diamond cubic Si (Fd-3m), interstitial Mo, net spin 1 μB at charge +1 and 0 μB at charge 0 by hybrid DFT (HSE06) (remark: such energies were too low in their lab check) → vertical transition energy for radiative electron capture, initial charge state +1 0.76 eV, E_abs for electron photoemission to the conduction band from q = 0 (vertical) 0.92 eV, vertical transition energy for radiative hole capture, initial charge state 0 0.22 eV, vertical photoionisation energy for hole release from charge state +1 0.38 eV
O interstitial in amorphous In-Ga-Zn-O (In:Ga:Zn = 1:4:1), at a site where it rests at charge 0 as a peroxide ion, with O bonded to Ga at 1.96 Å, In at 2.28 Å, and O bonded to Ga at 1.97 Å, Ga at 2.11 Å by DD-PBE0 (remark: a learned potential made the glass; not checked against measurements, and a related check on crystals missed; a single hole may be bound too weakly; one site in one model) → effective two-electron correlation energy (U_eff) -1.37 eV